First-principles data

When a pair made of a Sc-for-Hf substitution and a Sc-for-Hf substitution (Sc(Hf)–Sc(Hf)) in monoclinic HfO2 is calculated with PBE0 (remark: the host may rearrange around Sc_Hf–Sc_Hf(+2); the host may rearrange around Sc_Hf–Sc_Hf(+1)), the double donor level (1+/2+) above Ev is 0.60 eV.